Simulation summary

crystal, symmetry, system, experimental value, functional, calculated VBM–CBM gap [eV]
CuZrCl6, C2, -, -, r²SCAN, 1.28
triclinic Al2As2Cs2O9, P-1, -, -, DD-r²SCANH with spin-orbit coupling, 8.40
trigonal AlLiS6Zr2, P-31m, -, -, HSE06, 1.68
trigonal FeIrO6Sc, P312, -, -, r²SCAN+U, 0.33
BaCaI3, Cmc21, -, -, HSE06, 1.12
BaSrZrO4, I4mm, -, -, r²SCAN, 3.74
cubic BGaMn3, Pm-3m, -, -, r²SCAN, 0.00
chalcopyrite AgInSe2, I-42d, -, band gap = 1.23 eV (chalcopyrite), HSE06, 0.92
tetragonal ClFMg, P4/nmm, -, -, rev-vdW-DF2, 4.58
triclinic BeO4W, P-1, -, -, HSE06, 5.15
monoclinic Fe2O3, C2, -, "Fe2O3 (hematite, R-3c): band gap = 2.3 eV (298 K, n-type)", r²SCAN, 0.84
KNbW2Se6, P-62m, -, -, HSE06, 1.59
trigonal AsHgLuTe, P3m1, -, -, HSE06, 0.82
trigonal B2CuLi3, P3m1, -, -, r²SCAN, 0.00
rhombohedral Cr2Mn2NiSe6, R-3, -, -, r²SCAN, 0.35
CaMgCo2O6, C2/c, -, -, r²SCAN, 1.05
monoclinic LiSe4SiY, P21, start: r²SCAN, -, GW (G0W0 from r²SCAN), 3.65
tetragonal CuLiO, I4/mmm, -, -, DD-r²SCANH with spin-orbit coupling, 2.82
hexagonal MoNTa2, P63/mmc, -, -, PBE, 0.00
Rb2BaW2O8, R-3m, -, -, HSE06, 6.46
tetragonal C2N2PtZn, I4/mmm, -, -, r²SCAN, 0.69
tetragonal AuMn4Rh3, I4/mmm, -, -, r²SCAN, 0.00
Li2MnF4, Cmmm, -, -, r²SCAN, 3.45
trigonal Hg2Pd3S6V, P-3m1, -, -, r²SCAN, 0.00